{"formula": "ruthenium monosilicide", "sg": "Pm-3m", "case": "migration of the Ar interstitial, at rest Ar takes a site of Si and pushes that atom out", "xc": "PBEsol on rescaled r2SCAN geometries", "remark": "not checked against measurements; the small cell strains the interstitial, raising its energy; the small cell strains the saddle, raising its energy", "migration barrier for diffusion in three dimensions (without zero-point energy) [eV]": 1.29, "migration barrier for diffusion in three dimensions (with zero-point energy from r2SCAN) [eV]": 1.27}
{"formula": "Ta", "sg": "Im-3m", "case": "S migration by the interstitial mechanism", "xc": "r2SCAN", "remark": "not checked against measurements", "migration barrier for diffusion in three dimensions (without zero-point energy) [eV]": 1.20, "migration barrier for diffusion in three dimensions (with zero-point energy) [eV]": 1.18}
{"formula": "tantalum(III) nitride", "sg": "P-62m", "case": "migration of the Ar interstitial, on the way Ar takes a site of N and pushes that atom out", "xc": "RPBE on rescaled r2SCAN geometries", "remark": "not checked against measurements; the small cell strains the interstitial, raising its energy; the small cell strains the saddle, raising its energy; a lower path may have been missed", "migration barrier for diffusion in three dimensions (without zero-point energy) [eV]": 3.27, "migration barrier for diffusion in three dimensions (with zero-point energy from r2SCAN) [eV]": 3.25}
{"formula": "TiTaN2", "sg": "I41/amd", "case": "migration of the H interstitial", "xc": "PBEsol on rescaled r2SCAN geometries", "remark": "not checked against measurements; the real crystal is probably full of vacancies, unlike this ideal one", "migration barrier for diffusion in three dimensions (without zero-point energy) [eV]": 0.77, "migration barrier for diffusion in three dimensions (with zero-point energy from r2SCAN) [eV]": 0.71}
{"formula": "platinum dialuminide", "sg": "Fm-3m", "case": "migration of the Ar interstitial, at rest Ar takes a site of Pt and pushes that atom out", "xc": "PBEsol on rescaled r2SCAN geometries", "remark": "not checked against measurements; the lowest interstitial has a host atom off its site, which may take a high barrier to reach; in the undisturbed crystal it would dissolve less, bind to vacancies much more strongly and perhaps move faster; the saddle has a very soft mode, so its vibrations are rough; reaching this path from the most stable site may cost more", "migration barrier for diffusion in three dimensions (with zero-point energy from r2SCAN) [eV]": 1.64}
{"formula": "OsAl", "sg": "Pm-3m", "case": "migration of the Ar interstitial", "xc": "r2SCAN", "remark": "not checked against measurements; the small cell strains the interstitial, raising its energy; the small cell strains the saddle, raising its energy", "migration barrier for diffusion in three dimensions (without zero-point energy) [eV]": 0.48, "migration barrier for diffusion in three dimensions (with zero-point energy) [eV]": 0.47}
{"formula": "nickel disilicide", "sg": "Fm-3m", "case": "migration of the N interstitial", "xc": "r2SCAN+rVV10 on rescaled r2SCAN geometries", "remark": "not checked against measurements", "migration barrier for diffusion in three dimensions (without zero-point energy) [eV]": 0.38, "migration barrier for diffusion in three dimensions (with zero-point energy from r2SCAN) [eV]": 0.35}
{"formula": "titanium(IV) carbide", "sg": "Fm-3m", "case": "migration of the F interstitial, at rest F takes a site of C and pushes that atom out", "xc": "RPBE on rescaled r2SCAN geometries", "remark": "not checked against measurements; a lower path may have been missed", "migration barrier for diffusion in three dimensions (without zero-point energy) [eV]": 3.98, "migration barrier for diffusion in three dimensions (with zero-point energy from r2SCAN) [eV]": 3.98}
{"formula": "ruthenia", "sg": "P42/mnm", "case": "migration of the P interstitial", "xc": "r2SCAN+rVV10 on rescaled r2SCAN geometries", "remark": "not checked against measurements; run without spin, though r2SCAN would give the crystal moments; a lower path may have been missed", "migration barrier for diffusion in three dimensions (without zero-point energy) [eV]": 1.79, "migration barrier for diffusion in three dimensions (with zero-point energy from r2SCAN) [eV]": 1.75}
{"formula": "NiSi", "sg": "Pnma", "case": "P migration by the interstitial mechanism, at rest P takes a site of Si and pushes that atom out", "xc": "RPBE on rescaled r2SCAN geometries", "remark": "not checked against measurements; the lowest interstitial has a host atom off its site, which may take a high barrier to reach; in the undisturbed crystal it would dissolve less, bind to vacancies much more strongly and perhaps move faster; reaching this path from the most stable site may cost more", "migration barrier for diffusion in three dimensions (without zero-point energy) [eV]": 1.64, "migration barrier for diffusion in three dimensions (with zero-point energy from r2SCAN) [eV]": 1.62}
{"formula": "hafnium(III) nitride", "sg": "Fm-3m", "case": "migration of the Br interstitial, at rest Br takes a site of N and pushes that atom out", "xc": "RPBE on rescaled r2SCAN geometries", "remark": "not checked against measurements; the small cell strains the interstitial, raising its energy; the small cell strains the saddle, raising its energy", "migration barrier for diffusion in three dimensions (without zero-point energy) [eV]": 2.34, "migration barrier for diffusion in three dimensions (with zero-point energy from r2SCAN) [eV]": 2.33}